First-principles data

cubic IrAl (space group Pm-3m), (111) surface plane, outer planes as cut: Al/Ir/Al/Ir at depths of 0.0/0.9/1.7/2.6 Å | RPBE//rev-vdW-DF2 (remark: not checked against measurements) | work function φ 4.5 eV
Mo-alloyed Ta(110), with a top-layer Mo fraction of 0.25 | RPBE (remark: the added element's arrangement is assumed) | work function φ 4.5 eV